Computed values

According to LAK on r2SCAN geometries, an In atom (with a share of the trapped electrons; neighbours O at 2.10, 2.25, 2.25, 2.44 and 2.44 Å; nearest metal In at 2.78 Å; 3.85 Å from the defect) at interstitial H (charge -1; as a hydroxyl; nearest metals In at 2.7 Å, In at 2.7 Å, In at 2.9 Å, In at 3.3 Å and In at 3.3 Å) in amorphous In-Zn oxide (In:Zn = 5:1) (remark: such values missed their lab check, which had only other elements; a learned potential made the glass; metals trap two of the electrons, and in HSE06 such forms are almost never as stable as charge +1; includes a lasting rearrangement of the glass) has a quadrupole coupling C_Q of ¹¹⁵In of -282 MHz and a field-gradient asymmetry η of 0.47.